Q: What does HSE06 hybrid DFT give for the (110) surface of SnGe2 (space group Imma) (11.9 Å film, hydrogen-capped)?
A: The calculated direct band gap is 1.406 eV.

Task: estimate the r2SCAN meta-GGA result for Ga₂NP(010) surface (space group #8) (7.0 Å thin film).
Answer: VBM depth below vacuum 5.18 eV

Q: What does SCAN+rVV10 give for WZnAl₂(100) surface (space group #119) (3.7 Å thin film)?
A: The electronic density of states near the Fermi level (within about 0.2 eV) is 0.583 states/eV per atom.

Q: What does HSEsol give for Ni₇Cu₃ (space group #12)?
A: The magnetization M is 0.57 μB/atom.
In experiments on Cu0.3Ni0.7 (alloy), the saturation moment per atom is 0.17 μB (150 K, 23.4 nm thick film, at 4.5 kOe, polarized neutron reflectometry).

Task: estimate the r2SCAN meta-GGA result for the (100) surface of Rb2NiSb2 (space group Cmcm) (14.7 Å film).
Answer: average nearest-neighbor distance 2.905 angstrom, slab thickness d between the centres of the outermost atoms 13.61 angstrom and minimum interatomic distance 2.521 angstrom

Q: What does r2SCAN meta-GGA give for Pt-site Au in Y₂PtSi₃ (space group #191) (1-in-4 replacement)?
A: The electronic density of states near the Fermi level (within about 0.4 eV) is 0.308 states/eV per atom.

Q: What does PET-MAD-S 1.6 (machine-learned potential) give for Y₂PdGe₂ (space group #127)?
A: The V/N is 20.6 Å^3/atom.

Q: What does HSE06 hybrid DFT give for the (11-20) surface of PbSnPo2 (space group R-3m) (9.2 Å film)?
A: The average nearest-neighbor distance is 3.063 angstrom, the slab thickness d between the centres of the outermost atoms is 7.393 angstrom and the minimum interatomic distance is 3.039 angstrom.

Q: What does HSE06 hybrid DFT give for Zr-site Rh in monoclinic zirconium oxide (space group #14) (1-in-8 replacement) (remark: doubtful: it includes the strain energy of another functional's geometry)?
A: The substitutional energy is 9.74 eV.

Q: What does PET-MAD-S 1.6 (machine-learned potential) give for Cu₂₁SiGe₂ (space group #71)?
A: The Voigt–Reuss–Hill shear modulus is 50.39 GPa, the Young's modulus E in the Hill approximation is 134.1 GPa, the largest normal-mode wavenumber at the simulation cell's Brillouin-zone center is 272.0 cm-1, the ΔH_mix relative to Cu₇Si (Fm-3m) and Cu₇Ge (Fm-3m) is -0.485 meV per atom, the Hill-averaged Poisson ratio is 0.331 and the polycrystalline longitudinal elastic wave velocity vl is 4.748 km/s.

Q: What does r2SCAN meta-GGA give for Sn-site Al (6-fold site) in Sn₄SbP₂ (space group #166) (1-in-16 replacement)?
A: The lattice constant a is 4.080 angstrom, the lattice constant c is 36.30 angstrom, the mean dopant-site bond length (CN = 6) is 2.796 angstrom and the relative change in mean atomic volume is -1.586 %.

Q: What does v2-sregTM give for a (001)-cut slab of MgPd₂As (film thickness ~8 Å, plane indexed on the ordered lattice, In replacing the outermost Mg atoms)?
A: The electronic density of states near the Fermi level (within about 0.2 eV) is 0.467 states/eV per atom.

Q: What does PBEsol+U+SOC give for Gd₂AgZn(110) surface (space group #123) (7.6 Å thin film) (remark: doubtful: it includes the strain energy of another functional's geometry)?
A: The specific surface energy is 1.12 J m⁻².

Q: What does r2SCAN meta-GGA give for the (001) surface of HfTa5Mo6 (space group Immm) (20.4 Å film)?
A: The specific surface energy is 2.85 J m⁻².

Q: What does PET-OMAD-S (machine-learned potential) give for RhIn₂(111) surface (space group #225) (3.6 Å thin film)?
A: The specific surface energy is 0.90 J m⁻².

Q: What does HSE06 hybrid DFT give for Nb₂AuC (space group #63)?
A: The electronic density of states near the Fermi level (within about 0.4 eV) is 0.425 states/eV per atom.